Computed values

Task: estimate the DFT (PBE) result for Cd at the Ga position (Cd_Ga) in GaN3Sc2 [#164] (substituted fraction x = 1/4).
Answer: substitutional energy 2.72 eV